First-principles data

DFT (r2SCAN) gives a single interstitial Be atom in a-Cu₅₀Ta₅₀ (largest interstitial voids as initial sites, relaxed, arithmetic mean over sites) (remark: this method missed its lab check; a learned potential made the glass; single hops understate the barrier to diffusion) a migration barrier of the lowest-energy single hop, relative to its starting site of 0.72 eV.